At the r2SCAN+rVV10 level, Ru(EtCp)2 adsorbed on hydroxylated anatase TiO2(001), with 4.7 terminal OH per nm² (non-dissociative adsorption, θ = 0.78 nm⁻²) (remark: the real surface's reconstruction is left out) shows a shortest bond from adsorbate Ru to surface H of 2.46 Å and a largest change in Ru-C bond length on adsorption of 0.017 Å.

According to r2SCAN+rVV10, (2,4-dimethylpentadienyl)(ethylcyclopentadienyl)ruthenium adsorbed on amorphous SiO2 with 4.1 OH per nm² (coverage 0.69 per nm², intact) (remark: one small patch, and a learned potential made the glass; the surface is metastable, as it has a lower form) has a shortest bond from adsorbate Ru to surface H of 2.39 Å, a largest change in Ru-C bond length on adsorption of 0.047 Å and a largest change in C-C bond length on adsorption of -0.010 Å.